DFT results

Ba2Sc4Os2SnGe [Pmma] was studied in r2SCAN, where its surface energy of the most stable facet and termination equals 0.24 J/m² and its work function of the most stable termination of the lowest-energy surface equals 1.69 eV.
Within r2SCAN+rVV10, a Si$_{2}$OTeF$_{4}$(110) slab [Cmcm, orthorhombic] is found to have an E$_{surf}$ of 0.1 J/m².
RuTi$_{35}$Hf$_{12}$ [Pm, monoclinic] was studied in r2SCAN, where its average volume per atom equals 18 Å^3/atom.
The (100) surface of Ca2ZnSb2 [I-42d] was studied in r2SCAN+rVV10, where its E$_{surf}$ equals 0.8 J/m².
WTi$_{11}$K$_{12}$S$_{30}$ [P1, triclinic] was studied in r2SCANh, where its calculated band gap equals 1.1 eV.
Hf$_{2}$CN [Fd$\bar{3}$m, cubic] was studied in r2SCAN, where its shear elastic modulus equals 199 GPa and its Young's modulus equals 477 GPa.
TlGa3Mo3O11 [P63mc] was studied in the study of doping limits (r2SCAN, against HSE06's band edges), where its p-type doping limit above the VBM equals 0.83 eV and its n-type doping limit below the CBM equals -0.22 eV.
wulfenite (MoPbO$_{4}$) was studied in G0W0 with spin-orbit coupling, where its calculated band gap equals 4.1 eV.
Within r2SCAN+rVV10, a neutral Bi vacancy in Pb3Bi2S6 [R-3m] is found to have a total magnetic moment change ΔM upon vacancy formation of 1 μB.
Within r2SCAN, IrTi$_{20}$Sc$_{6}$N$_{27}$ [Fm$\bar{3}$m, cubic] is found to have a magnetization M of 0.0 μB per atom.
Within r2SCAN, Ti2IrPd2 [I4/mmm] is found to have an average volume per atom of 15 Å^3/atom.
Within r2SCAN, Cu$_{3}$SbTe$_{4}$ [Pmn2$_{1}$, orthorhombic] is found to have an average volume per atom of 28 Å^3/atom.
Re$_{2}$WRuNi$_{2}$O$_{11}$F [P$\bar{1}$, triclinic] was studied in r2SCAN, where its mass per unit volume equals 8.53 g/cm^3, its formation energy with respect to competing phases equals 97 meV atom⁻¹ and its E$_{coh}$ per atom equals 5.59 eV atom⁻¹.
Within HSE06, In$_{2}$SrS$_{4}$ [Fddd, orthorhombic] is found to have a calculated band gap of 3.2 eV.
Within r2SCAN, Ti$_{2}$CO [I4$_{1}$/amd, tetragonal] is found to have an average volume per atom of 10 Å^3/atom.
Within HSE06, TaBO4 [I41/a] is found to have a calculated band gap of 4.7 eV.
chalcopyrite ZnSiSb$_{2}$ was studied in r2SCAN, where its ΔH$_{f}$ equals 0.0 eV atom⁻¹.
Within r2SCAN, Sn$_{3}$FeMn$_{2}$ [Cmmm, orthorhombic] is found to have an average formation energy E$_{f}$ for a vacancy set of 1.50 eV.
Within a search for hops corrected in HSE06 (with a learned potential, which alone relaxed some or all structures), delta-WO$_{3}$ (ion: Cu, by: interstitial, directions: 1) is found to have a lowest barrier to long-range interstitial Cu migration with the HSE06 hybrid functional of 0.65 eV.
orthorhombic Cs5BiNbO3 [Cmc2_1] was studied in r2SCAN+rVV10, where its average volume per atom equals 40 Å^3/atom.
Ga$_{2}$SrSeS$_{3}$ [Fddd, orthorhombic] was studied in r2SCAN, averaged at 300 K, over all directions, where its mean hole effective mass m$_{h}$* equals 1.16 m0.
Au$_{6}$Cu$_{32}$La$_{18}$Ba$_{2}$Cs [R$\bar{3}$m, rhombohedral] was studied in r2SCAN (remark: the magnetic order is undecided), where its magnetization M equals 0.0 μB per atom.
Within r2SCAN+U, MnLi$_{2}$O$_{2}$ [Ibca, orthorhombic] is found to have a mass per unit volume of 3.25 g/cm^3 and a formation energy with respect to competing phases of 5 meV atom⁻¹.
Within r2SCAN+U, GdYBi22Cu8O48 [P1] is found to have a mass per unit volume of 8.63 g/cm^3 and a formation energy with respect to competing phases of 75 meV atom⁻¹.
Within r2SCAN, a Bi$_{13}$Y$_{3}$O$_{24}$(0001) slab [R3, rhombohedral] is found to have an E$_{surf}$ of 0.6 J/m².
Zr4Zn2O [C2/m] was studied in r2SCAN, where its calculated band gap equals 0.0 eV.
Within r2SCAN+rVV10, NbKN$_{2}$ [C2/c, monoclinic] is found to have a magnetization M of 0.0 μB per atom.
Hf12Ta2CdGa4C8Bi4 [P2/m] was studied in r2SCAN+rVV10, where its magnetization M equals 0.0 μB per atom.
Within r2SCAN, FeCoAs [F-43m] is found to have a B$_{0}$ of 167 GPa.
Within r2SCAN, Zn$_{2}$SiO$_{4}$-I is found to have a calculated band gap of 3.5 eV. Experimentally, it has a band gap of 5.4 eV (willemite).
Within r2SCAN, a ThGeO$_{4}$(100) slab [P2$_{1}$/c, monoclinic] is found to have an E$_{surf}$ of 0.8 J/m².
Within r2SCANh, Y$_{2}$KPS$_{2}$ [P$\bar{3}$m1, trigonal] is found to have an average volume per atom of 25 Å^3/atom.